Calculated properties

formula & space group & system & theory & remark & result \\
\hline
gas-phase insertion TS for SiCl(CH$_3$)$_3$ + SiHCl → CH$_3$Si(CH$_3$)$_2$SiHCl$_2$ & - & singlet path & ωB97X-D3(BJ) & - & magnitude of the imaginary frequency 250 cm-1; total Hirshfeld charge on the first reactant's atoms 0.10 e \\
ScAl7N8 & Cm & B on Sc's site, an ordered alloy & r2SCAN with HSE06 band edges + a polaron self-interaction correction & - & zero phonon line (electron capture at charge +1) 4.27 eV; relaxation energy (electron capture at charge +1) 1.25 eV; mean phonon energy (electron capture at charge +1) 58 meV; lower bound on the Huang Rhys factor (electron capture at charge +1) 21.5; classical barrier to nonradiative capture (electron capture at charge +1) 1.82 eV; emission width at 300 K (electron capture at charge +1) 0.71 eV \\
hydroxylated m-ZrO$_2$(-111) with 4.5 bridging OH/nm² & - & band of the Hf-O stretch of O bonded to Hf and two Zr (one mode per cell) at the reacting site after the step O-H* + HfCl4 → O-HfCl3* + HCl, 1.3 nm² cell & r2SCAN+rVV10 & the product may have lower forms & mean length of the stretching bonds 2.008 Å; Cartesian force constant between the bond's two atoms (along the bond) 10.6 eV/Å²; share of the named motion in the band 43 % \\
reaction Pt(CH3)3(Cp)* → Pt(cyclo[CCHCHCHCH])(CH3)3* + H* on Si-terminated PtSi(011) (axes b < a < c) precovered with 5.7 I per nm² & - & 1.58 nm² cell & r2SCAN+rVV10//rev-vdW-DF2 & the same calculation in rev-vdW-DF2 missed its lab check on clean surfaces' barriers; the layer rearranges into a higher form than its reference, and a lower one may exist & energy of the transition state relative to the gas-phase reactant 1.45 eV \\
diffusion of the Ni vacancy in bulk Pnma NiSi & - & - & rev-vdW-DF2 & the same calculation in r2SCAN missed its lab check & migration barrier 1.91 eV \\
CaO bulk phase & Fm-3m & etch reaction CaO(s) + 2 HCl(g) + NH3(g) → CaCl2(NH3)(g) + H2O(g) & rev-vdW-DF2//r2SCAN+rVV10 & only r2SCAN+rVV10 has a lab check's verdict & overall reaction energy per atom removed -0.11 eV \\
(2×1)-reconstructed Si(100) surface with each dimer atom capped by a single H & - & etch step (*Si)2(*SiH)SiH + F2(g) → (*Si)(*SiH)SiHF + *SiF (F2 breaking the Si-Si back bond; doped with P; P in place of a subsurface Si, two bonds from the site), 1.18 nm² cell & r2SCAN+rVV10 & not checked against measurements; a state is metallic, and so sensitive to the k-mesh & reaction energy (from the separated reactants to the product, at the best site found) -6.95 eV \\
C in place of one Al atom 2.9 Å below the Al-terminated NiAl(100) surface & - & - & r2SCAN+rVV10 on rescaled rev-vdW-DF2 geometries & the same calculation in rev-vdW-DF2 missed its lab check on pure metals; the clean slab may be magnetic; metastable, as a structure with a displaced host atom lies lower & substitution energy (C taken from gaseous CH4 minus 2 H2, Al returned to solid Al) 5.36 eV \\
amorphous InZnO_x (In/Zn = 5/1) & - & In atom (neighbours O at 2.03, 2.06, 2.12, 2.23 and 2.40 Å; nearest metal In at 3.27 Å; 2.74 Å from the defect) at interstitial H (charge +1; as a hydroxyl; nearest metals In at 2.5 Å, In at 2.6 Å, In at 2.7 Å, In at 2.8 Å and In at 3.2 Å) & HSE06 on r2SCAN geometries & such values missed their lab check, which had only other elements; a learned potential made the glass & quadrupole coupling C_Q of ¹¹⁵In -342 MHz; field-gradient asymmetry η 0.48 \\
GaN(0001) surface precovered with 3/4 ML NH$_2$ and 1/4 ML NH$_3$ atop Ga, with 7.6 HCl per nm² then adsorbed & - & reaction HCl(g) → HCl(surface, split or whole), 1.05 nm² cell & r2SCAN+rVV10 & not checked against measurements; a rebuilt layer, which a real surface needn't reach; the polar slab has an unscreened field & mean reaction energy (from zero up to this coverage) -1.53 eV; mean reaction energy (from 5.7 per nm² up to this coverage) -1.28 eV \\
AlN(10-10) with 1 ML NH$_2$ atop surface Al and 1 ML H atop surface N (one per site) & - & band of the Al-N stretch of NH bonded to Al and Hf (one mode per cell) at the reacting site after the step N-H* + Hf(NMe2)4 → N-Hf(NMe2)3* + HNMe2, 0.9 nm² cell & GGA-PBEsol & the product may have lower forms & harmonic wavenumber 784 cm-1 \\
SiCl$_2$N(CH$_3$)$_2$(ads) → SiClN(CH$_3$)$_2$(ads) + Cl(ads) on tetragonal MoSi$_2$(110) (Mo/Si termination) & - & - & RPBE//rev-vdW-DF2 & not checked against measurements & reaction energy (each species adsorbed separately) -0.29 eV \\
ordered AlSb$_{0.75}$As$_{0.25}$ & P-43m, cubic & point defect C$_\text{Sb}$, an ordered alloy & DD-RSH-CAM + a hydrogenic model with r2SCAN's band mass & spin-orbit coupling matters here, and is left out; this method missed its lab check & transition level above valence band (0/-1) 0.06 eV; transition level below conduction band (0/-1) 1.41 eV \\
Mo at the coherent interface of Ir(111) with Ru(0001) & - & one solute atom per 0.77 nm², matched at 1:1 surface cells, rotated by 0°, Ru strained by 0.5% and 0.5% & r2SCAN meta-GGA & not checked against measurements; an idealized interface, with no sites tried inside the Ru; the conductor would break within itself first & free-surface segregation energy from a substitutional site in bulk Ir (negative if bound) (solute on the Ir fracture surface) -0.33 eV \\
amorphous InGaO_x (In/Ga = 3/1) & - & O atom (bonded to 3 In and 1 Ga; 3.83 Å from the defect) at interstitial H (charge +1; as a hydroxyl; nearest metals In at 2.4 Å, In at 2.6 Å, Ga at 2.8 Å, In at 2.8 Å and In at 3.0 Å) & r2SCAN meta-GGA & not checked against measurements; a learned potential made the glass; includes a lasting rearrangement of the glass; without the cell's charged background, about 0.2 eV higher per unit of positive charge; with the core hole its sign may differ & initial-state O 1s binding-energy shift (relative to its element's mean in the defect-free film) 0.59 eV; initial-state O 1s binding-energy shift (relative to the same atom without the defect) 0.03 eV \\
the reaction SiHCl3* → SiCl3* + H* on Si-terminated NiSi2(111) precovered with 8.7 Cl per nm² & - & 1.15 nm² cell & rev-vdW-DF2 & this method missed its lab check on clean surfaces' barriers; the surface itself rearranges; the barrier may be too high, as the path starts above the reactants' lowest state; the layer rearranges into a higher form than its reference, and a lower one may exist & activation barrier from the adsorbed reactant 2.63 eV \\
amorphous In-Ga-Zn oxide (In:Ga:Zn = 2:3:1) & - & In atom (bonded to 4 O; to 5 O without the defect; 2.35 Å from the defect) at an O vacancy (charge +2; the missing O was bonded to 2 In and 1 Ga; nearest metals In at 2.1 Å, In at 2.4 Å, Ga at 2.8 Å, Ga at 3.1 Å and Zn at 3.3 Å) & r2SCAN meta-GGA & not checked against measurements; a learned potential made the glass; includes a lasting rearrangement of the glass; without the cell's charged background, about 0.2 eV higher per unit of positive charge; with the core hole its sign may differ & initial-state In 1s binding-energy shift (relative to its element's mean in the defect-free film) 0.74 eV; initial-state In 1s binding-energy shift (relative to the same atom without the defect) 0.37 eV \\
hexagonal lanthanum sesquioxide & P-3m1, trigonal & (F$_\text{O}$ + V$_\text{La}$) complex, charge -3, spin 1/2, on the O site with 4 La at a mean 2.39 Å, about Cs symmetry, nucleus: La with 7 O at 2.35 to 2.80 Å, 3.76 Å from the atom with the most spin, mean of 2 alike & r2SCAN on HSE06 geometries & - & net spin on the atom (in its Voronoi cell) 0.064 electrons \\
initially adsorbate-free Mo(100) slab with F added at an areal density of 15.2 nm⁻² & - & recoil ejection of F from the surface, kick along the outward normal to the F atom, which has 2 F-Mo bonds to the surface and is outermost, 0.79 nm² cell at 0 K & r2SCAN meta-GGA & - & mean length of its F-Mo bonds to the surface (before the kick) 2.08 Å; Bader charge of the kicked F (before the kick) -0.61 e; mean Bader charge of the Mo bonded to it (before the kick) 0.89 e \\
amorphous phase of In-Ga-Zn-O with 10:1:1 cation stoichiometry & - & O atom (bonded to 3 In and 1 Ga; 2.51 Å from the defect) at an O vacancy with one H 2.5 Å away (charge -1; as H on metal; the missing O was bonded to 2 In and 1 Ga; the metals nearest to the vacant site are In at 1.4 Å, Ga at 1.6 Å, In at 2.2 Å, In at 3.2 Å and In at 3.5 Å) & HSE06 on r2SCAN geometries & such values missed their lab check; a learned potential made the glass; metals trap two of the electrons, and in HSE06 such forms are almost never as stable as charge +1; the sign means little, as η is near 1 & quadrupole coupling C_Q of ¹⁷O -2.74 MHz \\
gas-phase oxidative addition of N$_2$H$_4$ to MoI$_4$ to form Mo(NH$_2$)$_2$I$_4$ & - & - & PW6B95-D3(BJ)//ωB97X-D3(BJ) & the same calculation in ωB97M-V missed its lab check on activation energies; DFT didn't confirm the whole path; spin-contaminated & transition-state enthalpy at 298 K (relative to the separated reactants, singlet path, step 1 of 2) -9.5 kJ/mol \\
hydroxylated (101) surface of α-cristobalite SiO$_2$, 4.9 OH nm⁻², all single silanols & - & reaction O-Co(EtCp)* + H2O → O-Co(OH)* + EtCpH (co-reactant's ligand exchange; following O-H* + Co(EtCp)2 → O-Co(EtCp)* + EtCpH; the grafted Co is bonded to one O and one OH of the surface), 1.63 nm² cell & ωB97M-V//r2SCAN+rVV10 & r2SCAN+rVV10 missed its lab check on barriers; a spin crossing wasn't calculated & transition-state energy (relative to the separated reactants) 0.42 eV; reverse barrier (from the adsorbed products) 0.66 eV \\
amorphous phase of In-Ga-Zn-O with 2:1:2 cation stoichiometry & - & O atom (bonded to 2 In and 1 Zn; 2.92 Å from the defect) at an O vacancy holding two H (charge 0; as two H on metals; the missing O was bonded to 1 In, 1 Ga and 1 Zn; nearest metals Ga at 1.7 Å, Zn at 2.1 Å, In at 2.2 Å, Zn at 3.4 Å and Ga at 3.5 Å) & r2SCAN meta-GGA & such values missed their lab check; a learned potential made the glass & quadrupole coupling C_Q of ¹⁷O 5.67 MHz; field-gradient asymmetry η 0.42 \\
a Si dangling bond (backed by three N) with added F near the interface of Si3N4 on the polar faces of Al0.25Ga0.75N & - & 1.0 Å into the amorphous Si3N4 from interface 2, the N face, (000-1), of Al0.25Ga0.75N against Si3N4 & r2SCAN meta-GGA & one site in one model; the site was built around H, so may be tight; a lower structure may be missing; not checked against measurements & binding energy (positive if bound) relative to interstitial F 4.7 Å into the amorphous Si3N4 (Fermi level at mid-gap of Al0.25Ga0.75N) 2.41 eV; binding energy (positive if bound) relative to interstitial F 4.7 Å into the amorphous Si3N4 (Fermi level at the CBM of Al0.25Ga0.75N) 2.05 eV \\